rhombohedral trinickel carbide, Al_Ni, 4.17% Al by DFT-r2SCAN -> density of states within about 0.4 eV of the Fermi level 0.527 states/eV per atom